DFT results

PBEsol predicts that a (010)-oriented surface of In3GaPAs3 in Cm (6.3 Å film) has a surface energy of 0.62 J/m². WC gives a (110) thin film of CaLaS2 (about 12 Å thick ({100} on the underlying cubic axes), with Sr for the outermost Ca) a work function of 1.82 eV. HISS predicts that Ta substituting for Hf (TaHf) in Hf4InSn in P4/mcc (1 in 16) has a density of states within about 0.4 eV of the Fermi level of 0.408 states/eV per atom. r2SCAN predicts that P substituting for O (site 3 of 4) in Ba4Zr3O10 in I4/mmm (1 in 20) (remark: doubtful) has a net spin moment of the cell of 0.333 μB and a largest spin moment on one atom of 0.201 μB. r2SCAN gives a (110)-oriented surface of Mn2FeSn in F-43m (4.2 Å film) a density of states within about 0.2 eV of the Fermi level of 0.586 states/eV per atom, a spin polarisation near the Fermi level of -50.59 % and a largest spin moment on one atom of 4.212 μB. r2SCAN-L gives Mg3NiPd2Ga3 in P-62m (remark: doubtful) a density of states within about 0.4 eV of the Fermi level of 0.399 states/eV per atom. PBEsol gives a (110)-oriented surface of Y3Au2Zn in P4/mmm (5.0 Å film) a surface energy of 1.15 J/m². MACE-MPA-0 (machine-learned potential) predicts that the neutral Ta vacancy (VTa) (next to 8 Ta) in Ta3W in P4/mmm (32-atom cell, W-rich) has a formation energy of 2.80 eV. HSEsol gives In2Ga4AlAs7 in R3m a calculated widest gap near the Fermi level of 0.610 eV and a calculated gap between filled and empty levels of 0.610 eV. r2SCAN+SOC predicts that a (010)-oriented surface of Ti2Ta2Zn in Fmmm (8.7 Å film) has a surface energy of 2.02 J/m². rev-vdW-DF2 gives a 2D sheet of TiCl2 in Fmm2 (3 layers) an ionization potential of 4.45 eV. HSE06 predicts that Pb substituting for Pt in Pt2Si3 in P63/mmc (1 in 12) has a substitution energy of 4.47 eV.